Within HSE06 on r2SCAN geometries, a Ga atom (bonded to 4 O; 3.83 Å from the defect) at an O vacancy holding two H (charge 0; as two H on metals; the missing O was bonded to 2 In and 1 Ga; nearest metals Ga at 1.8 Å, In at 2.3 Å, Zn at 2.8 Å, In at 2.9 Å and Zn at 3.5 Å) in amorphous InGaZnO4 generated with a cooling rate of 270 K/ps (remark: such values missed their lab check; a learned potential made the glass; includes a lasting rearrangement of the glass) is found to have a ⁷¹Ga NMR quadrupolar coupling parameter C_Q of -19.0 MHz.
Within LAK on r2SCAN geometries, a Ga atom (bonded to 5 O and 1 H; to 5 O without the defect; 2.08 Å from the defect) at interstitial H (charge -1; as H on metal; nearest metals Ga at 1.5 Å, Ga at 2.1 Å, In at 2.8 Å, Ga at 2.8 Å and In at 2.9 Å) in amorphous In-Ga oxide (In:Ga = 1:2) (remark: such values missed their lab check; a learned potential made the glass; usually not the lowest form at this charge) is found to have a ⁷¹Ga NMR quadrupolar coupling parameter C_Q of 20.1 MHz.
Within DFT-r2SCAN, a Ga atom (bonded to 4 O; 2.64 Å from the defect) at an O vacancy (charge +2; the missing O was bonded to 1 In and 3 Ga; nearest metals Ga at 2.2 Å, In at 2.3 Å, Ga at 2.5 Å, Ga at 2.6 Å and Ga at 3.0 Å) in amorphous multicomponent oxide with In, Ga and Zn cations in a mole ratio of 1:3:2 (remark: such values missed their lab check; a learned potential made the glass) is found to have a ⁷¹Ga NMR quadrupolar coupling parameter C_Q of 29.9 MHz and an asymmetry ηQ of the quadrupole coupling tensor of 0.63.
Within DFT-r2SCAN, a Ga atom (bonded to 5 O; to 4 O without the defect; 2.55 Å from the defect) at interstitial H (charge +1; as a hydroxyl; nearest metals Ga at 2.4 Å, Ga at 2.5 Å, Ga at 2.6 Å, Ga at 2.6 Å and Ga at 2.7 Å) in amorphous Ga2O3 (remark: such values missed their lab check; a learned potential made the glass) is found to have a ⁷¹Ga NMR quadrupolar coupling parameter C_Q of -21.0 MHz and an asymmetry ηQ of the quadrupole coupling tensor of 0.79.
Within HSE06 on r2SCAN geometries, a Ga atom (bonded to 4 O; 3.31 Å from the defect) at interstitial H (charge -1; as a hydroxyl; nearest metals Zn at 2.6 Å, In at 2.7 Å, In at 2.7 Å, In at 2.8 Å and Zn at 3.0 Å) in amorphous In-Ga-Zn oxide (In:Ga:Zn = 2:1:2) (remark: such values missed their lab check; a learned potential made the glass; metals trap two of the electrons, and in HSE06 such forms are almost never as stable as charge +1; includes a lasting rearrangement of the glass) is found to have a ⁷¹Ga NMR quadrupolar coupling parameter C_Q of -17.5 MHz.
Within HSE06 on r2SCAN geometries, a Ga atom (with a share of the trapped electrons; neighbours O at 1.84 and 1.86 Å; nearest metal In at 2.76 Å; 2.09 Å from the defect) at an O vacancy holding one H (charge -1; as H on metal; the missing O was bonded to 1 In and 2 Ga; nearest metals Ga at 1.9 Å, Ga at 2.1 Å, In at 2.2 Å, In at 3.5 Å and Ga at 3.7 Å) in amorphous In-Ga oxide (In:Ga = 1:1) (remark: such values missed their lab check; a learned potential made the glass; metals trap two of the electrons, and in HSE06 such forms are almost never as stable as charge +1) is found to have a ⁷¹Ga NMR quadrupolar coupling parameter C_Q of 54.1 MHz and an asymmetry ηQ of the quadrupole coupling tensor of 0.32.
A Ga atom (bonded to 4 O; 3.93 Å from the defect) (the higher in coupling of 2 such) at an O vacancy holding one H (charge +1; as H on metal; the missing O was bonded to 3 In and 1 Ga; nearest metals Ga at 2.1 Å, In at 2.2 Å, In at 2.3 Å, In at 2.6 Å and Zn at 3.6 Å) in amorphous multicomponent oxide with In, Ga and Zn cations in a mole ratio of 3:2:1 was studied in DFT-r2SCAN (remark: such values missed their lab check; a learned potential made the glass), where its ⁷¹Ga NMR quadrupolar coupling parameter C_Q equals 28.3 MHz and its asymmetry ηQ of the quadrupole coupling tensor equals 0.39.
A Ga atom (bonded to 5 O at 1.85 to 2.04 Å) in amorphous multicomponent oxide with In, Ga and Zn cations in a mole ratio of 1:4:1 (defect-free, quenched sample 2) was studied in DFT-r2SCAN (remark: such values missed their lab check; a learned potential made the glass), where its ⁷¹Ga NMR quadrupolar coupling parameter C_Q equals -8.9 MHz and its asymmetry ηQ of the quadrupole coupling tensor equals 0.30.
Within DFT-r2SCAN, a Ga atom (bonded to 4 O; 3.47 Å from the defect) at an O vacancy (charge 0; the missing O was bonded to 2 Ga and 1 Zn; nearest metals Ga at 1.6 Å, Ga at 1.6 Å, Zn at 2.9 Å, Zn at 3.4 Å and Zn at 3.4 Å) in amorphous Ga-Zn-O with Ga:Zn = 1:2 (remark: such values missed their lab check; a learned potential made the glass; includes a lasting rearrangement of the glass) is found to have a ⁷¹Ga NMR quadrupolar coupling parameter C_Q of 19.4 MHz and an asymmetry ηQ of the quadrupole coupling tensor of 0.45.
A Ga atom (bonded to 4 O; 3.52 Å from the defect) at an O vacancy holding one H (charge +1; as H on metal; the missing O was bonded to 1 In and 3 Zn; nearest metals Zn at 2.0 Å, In at 2.1 Å, Zn at 2.4 Å, Zn at 2.5 Å and Zn at 3.4 Å) in amorphous multicomponent oxide with In, Ga and Zn cations in a mole ratio of 3:1:2 was studied in DFT-r2SCAN (remark: such values missed their lab check; a learned potential made the glass), where its ⁷¹Ga NMR quadrupolar coupling parameter C_Q equals 16.3 MHz and its asymmetry ηQ of the quadrupole coupling tensor equals 0.58.
Within LAK on r2SCAN geometries, a Ga atom (bonded to 4 O at 1.81 to 1.92 Å) (the higher in coupling of 2 such) in amorphous multicomponent oxide with In, Ga and Zn cations in a mole ratio of 2:1:1 (defect-free, quenched sample 5) (remark: such values missed their lab check; a learned potential made the glass) is found to have a ⁷¹Ga NMR quadrupolar coupling parameter C_Q of 14.6 MHz.
Within LAK on r2SCAN geometries, a Ga atom (bonded to 4 O; 3.99 Å from the defect) at interstitial H (charge -1; as H on metal; nearest metals Ga at 1.6 Å, In at 2.4 Å, Zn at 2.9 Å, Ga at 2.9 Å and Ga at 3.0 Å) in amorphous In-Ga-Zn oxide (In:Ga:Zn = 1:3:6) (remark: such values missed their lab check; a learned potential made the glass; usually not the lowest form at this charge) is found to have a ⁷¹Ga NMR quadrupolar coupling parameter C_Q of 10.2 MHz.